Calculated properties

Within vdW-DF2, Sc2Fe3RuC2P2 [Cm] (remark: doubtful: it includes the strain energy of another functional's geometry) is found to have a mixing energy relative to ScFe2CP and ScRu2CP in the Cmcm structure of 11.29 meV per atom.